Computed values

Within r²SCAN, K2Mo4O11 in R-3c is found to have a net magnetic moment of 0.0 μB per atom.
Within r²SCAN, La<sub>6</sub>Sb<sub>4</sub>Te<sub>7</sub> in Pmm2, #25 is found to have a net magnetic moment of 0.0 μB per atom.
CdPo in F-43m, #216 was studied in r²SCAN, where its net magnetic moment equals 0.0 μB per atom.
Within GGA-PBE, Ta<sub>3</sub>Os<sub>5</sub> in P4/mmm, #123 is found to have a net magnetic moment of 0.0 μB per atom.
Sb<sub>2</sub>O<sub>3</sub> in R3m, #160 was studied in r2SCAN+D4, where its net magnetic moment equals 0.0 μB per atom.
Within r2SCAN+rVV10, Rb<sub>3</sub>CrMn<sub>2</sub>As<sub>3</sub> in Cmme, #67 is found to have a net magnetic moment of 0.0 μB per atom.
HfTaP in Pnma, #62 was studied in r²SCAN, where its net magnetic moment equals 0.0 μB per atom.
Within r²SCAN, Sr<sub>2</sub>BiVO<sub>6</sub> in Cmc2<sub>1</sub>, #36 is found to have a net magnetic moment of 0.0 μB per atom.
As<sub>2</sub>Te<sub>3</sub> in C2/m, #12 was studied in rev-vdW-DF2, where its net magnetic moment equals 0.0 μB per atom.
TcAl<sub>2</sub> in P-1, #2 was studied in r²SCAN, where its net magnetic moment equals 0.0 μB per atom.
Within r2SCANh, Cs<sub>2</sub>PbF<sub>6</sub> in Fm-3m, #225 is found to have a net magnetic moment of 0.0 μB per atom.
Rh<sub>3</sub>Tl in Pm-3m, #221 was studied in r²SCAN, where its net magnetic moment equals 0.0 μB per atom.
CsTiI<sub>3</sub> in P6<sub>3</sub>/mmc, #194 was studied in r2SCAN+rVV10, where its net magnetic moment equals 0.0 μB per atom.
Ag<sub>2</sub>TiBr<sub>6</sub> in P-31m, #162 was studied in r2SCAN+rVV10, where its net magnetic moment equals 0.0 μB per atom.
Within r2SCAN+U+rVV10, RuMoCl6 in R32 is found to have a net magnetic moment of 0.2 μB per atom.
NaMnAs in P4/nmm, #129 was studied in r2SCANh, where its net magnetic moment equals 0.0 μB per atom.
Within r²SCAN, Li2VCl4 in Cmmm is found to have a net magnetic moment of 0.0 μB per atom.
PaPS in I4/mmm, #139 was studied in r²SCAN, where its net magnetic moment equals 0.0 μB per atom.
Ra<sub>2</sub>HgBr<sub>6</sub> in Fm-3m, #225 was studied in r2SCAN+rVV10, where its net magnetic moment equals 0.0 μB per atom.
Within GGA-PBE, Lu<sub>2</sub>Pd<sub>2</sub>Pb in P4/mbm, #127 is found to have a net magnetic moment of 0.0 μB per atom.
KRe<sub>3</sub>O<sub>2</sub>N<sub>4</sub> in Amm2, #38 was studied in r²SCAN, where its net magnetic moment equals 0.0 μB per atom.
LiAgTe in F-43m, #216 was studied in r2SCAN+rVV10, where its net magnetic moment equals 0.0 μB per atom.
Within r2SCAN+rVV10, TlAg<sub>2</sub>CuTe<sub>2</sub> in C2/m, #12 is found to have a net magnetic moment of 0.0 μB per atom.
HfAuGa in F-43m, #216 was studied in HSE06, where its net magnetic moment equals 0.0 μB per atom.
Within r²SCAN, Li<sub>2</sub>PtH<sub>4</sub> in I4/mmm, #139 is found to have a net magnetic moment of 0.0 μB per atom.
HoIr<sub>2</sub>BeSi in I4mm, #107 was studied in GGA-PBE (remark: 4f moments left out), where its net magnetic moment equals 0.0 μB per atom.
Within r²SCAN, Cs2UO2Cl4 in C2/m is found to have a net magnetic moment of 0.0 μB per atom.
Sr2ScO3I in P4/nmm was studied in r2SCAN+rVV10, where its net magnetic moment equals 0.0 μB per atom.
Within GGA-PBE, Pt<sub>4</sub>CuAl<sub>3</sub> in Cmmm, #65 is found to have a net magnetic moment of 0.0 μB per atom.
Within r2SCAN+U+rVV10, orthorhombic YMnO<sub>3</sub> in Pnma, #62 is found to have a net magnetic moment of 0.8 μB per atom. In the lab, YMnO3 (hexagonal, P63cm) shows a saturation moment per atom of 0.04 μB (in a saturating field, average per Mn over oxygen-deficient strained film on Al2O3 with coexisting ferromagnetic and antiferromagnetic regions, SQUID magnetometry).
Sr2YTaO6 in I4/m was studied in r2SCANh, where its net magnetic moment equals 0.0 μB per atom.
Ti3Os2Ir in P-3m1 was studied in r²SCAN, where its net magnetic moment equals 0.0 μB per atom.